Simulation summary

Calculations on orthorhombic CuMgPt2O6 (space group Cmmm) (temperature: 300) with r2SCAN+U (remark: without scattering by spins) yield a largest principal value of the r2SCAN+U BTE lattice thermal conductivity tensor at room temperature of 39.53 W m⁻¹ K⁻¹, an average lattice thermal conductivity of the isotopically pure crystal at room temperature (BTE, r2SCAN+U) of 27.11 W m⁻¹ K⁻¹, a κ_L along a at room temperature (BTE, r2SCAN+U) of 23.49 W m⁻¹ K⁻¹, a r2SCAN+U phonon thermal conductivity in the b direction at room temperature from the Boltzmann transport equation of 17.19 W m⁻¹ K⁻¹ and a c-axis lattice thermal conductivity at room temperature from the Boltzmann transport equation with r2SCAN+U of 39.53 W m⁻¹ K⁻¹.